Formula & Case & Theory & Remark & Result \\
\hline
a-InZnO (In:Zn = 2:1) & O atom (bonded to 3 In and 1 Zn; 3.36 Å from the defect) at interstitial H (charge +1; as a hydroxyl; nearest metals Zn at 2.5 Å, In at 2.6 Å, In at 2.6 Å, Zn at 2.7 Å and In at 2.8 Å) & r2SCAN & such values missed their lab check; a learned potential made the glass & C_Q(¹⁷O) -1.73 MHz; quadrupolar asymmetry parameter ηQ 0.85 \\
amorphous phase of In-Ga-Zn-O with 3:1:1 cation stoichiometry & O atom (bonded to 3 In at 2.05 to 2.22 Å), defect-free, quenched sample 7 & LAK on r2SCAN geometries & such values missed their lab check; a learned potential made the glass & C_Q(¹⁷O) 5.57 MHz \\